First-principles data

Formula  Space group  System  observed  Method  Remark  Result
K3TaSeTe3  R3m  uniaxially strained by +2.4% along [1-100]  -  HSE06  -  strain averaged over the two transverse directions -1.209 %
NiSbSe  Pmn21  -  -  r2SCAN  -  D(E) averaged from about 0.2 eV below to about 0.2 eV above EF 0.567 states/eV per atom; intraband plasma frequency ωp (isotropic average) 4.172 eV; direction-averaged ρλ 13.36 10⁻¹⁶ Ω m²
C2HgN2S2  C2/m  pressure: 2 GPa  -  rVV10  -  lowest zone-centre optic mode frequency (negative when imaginary) 33.96 cm-1
TiB  I41/amd  -  TiB (Pnma): resistivity = 40 μΩ cm (293 K)  PBEsol  -  ρab (phonon-limited, 300 K) 16.14 μΩ cm; 300 K lattice-scattering resistivity along c 41.78 μΩ cm; electron-phonon coupling constant λ 0.247; electronic mean free path at T = 300 K 6.706 nm
SnSi3  R3m  +1.6% biaxial strain in the (0001) plane  -  PBEsol on HSE06 bands with spin–orbit coupling  doubtful  isotropic average of the electron mobility at T = 300 K 493.9 cm²/Vs; electron mobility at 300 K averaged over directions in the strained plane 669.7 cm²/Vs
brannerite-type MnV2O6  C2/m  -  -  r2SCAN+rVV10  -  total magnetic moment per atom 0.56 μB per atom
YbCo2  Fd-3m  +1% biaxial strain in the (001) plane  -  PBEsol+SOC  4f moments left out  total magnetic moment per atom 0.82 μB per atom
Cd2Sn3O8  C2/m  pressure: 3 GPa  -  r2SCAN0  -  V/N 13.0 Å³ per atom